Computed values

At the r²SCAN+rVV10 level, the (110) surface of Zn4OS3 in P-43m shows a surface energy per unit area of 0.65 J m-2. At the r²SCAN level, the CuHg2GaSe4 (110) surface in I-4 shows a surface energy per unit area of 0.35 J m-2. At the r²SCAN+rVV10 level, the Ce2FeRu3 (02-21) surface in R-3m (remark: perhaps lowered by a distortion) shows a surface energy per unit area of 1.77 J m-2. According to r²SCAN+rVV10, the (0001) surface of hexagonal GeSb2Te4 in R-3m has a surface energy per unit area of 0.16 J m-2. At the r²SCAN+U level, the (101) surface of CuNbO3F in P-1 shows a surface energy per unit area of 0.65 J m-2. According to r²SCAN, the (01-12) surface of Zr2Zn3Al in R-3m has a surface energy per unit area of 1.86 J m-2. According to r²SCAN, the (11-21) surface of LaNi2Al3 in P6/mmm (no spin) has a surface energy per unit area of 1.47 J m-2. According to r²SCAN, the TaBeB (0001) surface in P-6m2 has a surface energy per unit area of 4.09 J m-2. According to GGA-PBEsol, the (0001) surface of Ta5Si3N in P63/mcm has a surface energy per unit area of 2.57 J m-2. At the r²SCAN level, the Y2AgZn16 (01-12) surface in R3m shows a surface energy per unit area of 1.27 J m-2. At the r²SCAN level, the (310) surface of La2Ti3O9 in C2/m shows a surface energy per unit area of 1.05 J m-2. At the r²SCAN level, the Zr2Si (10-10) surface in P-62m shows a surface energy per unit area of 2.04 J m-2. According to GGA-PBEsol, the Ta5N6 (11-22) surface in P6_3/mcm has a surface energy per unit area of 2.34 J m-2. At the GGA-PBEsol level, the Cr3Si-type Nb3Os (310) surface shows a surface energy per unit area of 3.01 J m-2. At the r²SCAN level, the Na2ZnSnSe4 (301) surface in I-4 (remark: perhaps lowered by a distortion) shows a surface energy per unit area of 0.35 J m-2. According to r²SCAN, the hexagonal BaFeO3 (11-22) surface has a surface energy per unit area of 1.00 J m-2. According to r²SCAN+rVV10, the NiAs-type VP (10-10) surface has a surface energy per unit area of 2.03 J m-2. At the r²SCAN level, the HgNO3 (011) surface in P2_1 shows a surface energy per unit area of 0.18 J m-2. At the r²SCAN+rVV10 level, the (010) surface of AgZnInTe3 in C2221 shows a surface energy per unit area of 0.45 J m-2. At the r²SCAN+rVV10 level, the (010) surface of LiZnI3 in Cmc21 shows a surface energy per unit area of 0.10 J m-2. According to r²SCAN+rVV10, the BaBiBS4 (20-1) surface in C2/m has a surface energy per unit area of 0.31 J m-2. At the r²SCAN+D4 level, the Bi2GeTe4 (0001) surface in R-3m shows a surface energy per unit area of 0.12 J m-2. According to r²SCAN+rVV10, the (100) surface of Y3CdO in Pm-3m has a surface energy per unit area of 1.30 J m-2. According to r²SCAN, the BaLa2O2 (001) surface in I4/mmm has a surface energy per unit area of 0.39 J m-2.